compound; symmetry; theory; result
triclinic Br9 Mo2 Tl3; P1; r2SCAN+rVV10; "max. atomic moment 1.84 Bohr magnetons; magnetic polarization J 0.00 T; energy of the lowest non-ferromagnetic order relative to the ferromagnetic state -168 meV per magnetic atom"
TiAg; P4/mmm; r²SCAN; "max. atomic moment 0.90 Bohr magnetons; magnetic polarization J 0.00 T; magnitude of the spin polarisation of the Fermi-level density of states 0.0 %; energy of the lowest non-ferromagnetic order relative to the ferromagnetic state -12 meV per magnetic atom"
La3MnFeS7; P63; r²SCAN; "max. atomic moment 4.23 Bohr magnetons; magnetic polarization J 0.00 T; energy of the lowest non-ferromagnetic order relative to the ferromagnetic state -75 meV per magnetic atom"
orthorhombic F8 Mn1 Pt1; Imm2; GGA-PBE; "max. atomic moment 2.24 Bohr magnetons; magnetic polarization J 0.00 T; energy of the lowest non-ferromagnetic order relative to the ferromagnetic state -2 meV per magnetic atom"
orthorhombic Pt1 Ru1 V1; Cmmm; r²SCAN; "max. atomic moment 0.69 Bohr magnetons; magnetic polarization J 0.11 T; magnitude of the spin polarisation of the Fermi-level density of states 30 %"
monoclinic Ca1 Fe2 O6 Si1; Cc; r2SCAN+U; "max. atomic moment 3.88 Bohr magnetons; magnetic polarization J 0.00 T; energy of the lowest non-ferromagnetic order relative to the ferromagnetic state -207.5 meV per magnetic atom"
orthorhombic NaMnCl₃ (sodium manganese trichloride); Pnma; r²SCAN; "max. atomic moment 4.41 Bohr magnetons; magnetic polarization J 0.00 T; energy of the lowest non-ferromagnetic order relative to the ferromagnetic state -50 meV per magnetic atom"
monoclinic Ac2 Ni1 O6 Re1; P2₁/c; r2SCAN+U; "max. atomic moment 1.64 Bohr magnetons; magnetic polarization J 0.00 T; energy of the lowest non-ferromagnetic order relative to the ferromagnetic state -181 meV per magnetic atom"